- amorphous In-Ga-Zn oxide (In:Ga:Zn = 3:1:1), In atom (bonded to 5 O; 3.14 Å from the defect) at interstitial H (charge +1; as a hydroxyl; nearest metals Ga at 2.5 Å, Zn at 2.6 Å, In at 2.7 Å, In at 2.9 Å and In at 3.1 Å): HSE06 on r2SCAN geometries (remark: such values missed their lab check, which had only other elements; a learned potential made the glass) quadrupole coupling C_Q of ¹¹⁵In 211 MHz
- amorphous oxide with a metal composition of In:Ga:Zn = 2:2:1, In atom (bonded to 5 O; 3.31 Å from the defect) at interstitial H (charge -1; as H on metal; nearest metals Zn at 1.6 Å, In at 2.1 Å, Ga at 2.7 Å, In at 2.8 Å and In at 3.3 Å): LAK on r2SCAN geometries (remark: such values missed their lab check, which had only other elements; a learned potential made the glass; usually not the lowest form at this charge; includes a lasting rearrangement of the glass) quadrupole coupling C_Q of ¹¹⁵In -192 MHz